Formula, Space group, System, Theory, Remark, Result
Mg4MnPd5, P4/mmm, "(110) surface, 4.3 Å film", r2SCAN+rVV10, not the ground state; doubtful, density of states within about 0.2 eV of the Fermi energy 0.360 states/eV per atom
Fe₆GeSi, P4/mmm, "Cᵢ×, 32-atom simulation cell", DFT (LDA), -, density of states within about 0.4 eV of the Fermi energy 1.282 states/eV per atom; electron spin polarization in an energy window around EF -44.03 %; total magnetization of the cell 36.34 Bohr magnetons; maximum atom-resolved spin moment 1.942 Bohr magnetons
Au₅Ca₄Si₃, Cm, "Sb_Si (site 3 of 3), 1 out of 9", DFT-PBEsol, -, substitution energy E_sub -0.02 eV
GeMn₂Ni₃, R3̄m, "Sb_Ge, 1 out of 4", DFT-r2SCAN, -, unit cell dimension a 4.863 Å; c 11.39 Å; average nearest-neighbor distance at the 6-coordinate dopant site 2.438 Å; change in cell volume per atom 2.851 %